First-principles data

- BaFS2Y in No. 123: GGA-PBEsol hole conductivity effective mass (directional harmonic mean) 0.540 m_e, GH 37.42 GPa, isotropic Young's modulus in the Voigt–Reuss–Hill (VRH) scheme 94.85 GPa, c11 145.2 GPa, c12 32.76 GPa
- CdMg2Te3 in No. 9: r²SCAN mean high-frequency relative permittivity 5.641, directionally averaged long-wavelength refractive index 2.375
- cubic HOY in No. 216: GGA-PBEsol mean high-frequency relative permittivity 4.901, directionally averaged long-wavelength refractive index 2.214, ne − no 0.000
- I6LiRb2Y in No. 225, at the lattice parameters of Cs2LiYI6: GGA-PBEsol wavenumber of the lowest-lying optical phonon at the Brillouin zone centre (negative if imaginary) -26.96 cm^-1
- O6Ra2SeZn in No. 225, at the lattice parameters of Ra2ZnTeO6: PET-MAD-S 1.6 (machine-learned potential) wavenumber of the lowest-lying optical phonon at the Brillouin zone centre (negative if imaginary) -68.03 cm^-1
- In2PdRh in No. 123: MGGAC theoretical band gap 0.00 eV
- SSeTeZn3 in No. 9: r²SCAN isotropic aggregate VS 2.415 km s⁻¹, Debye temperature (elastic) 280.5 K
- As2BaGeO8 in No. 12, -3% (001) biaxial strain: rMS-RPBEl ΔE vs. the undeformed cell 16.15 meV per atom, average in-plane stress (tensile positive) -5.536 GPa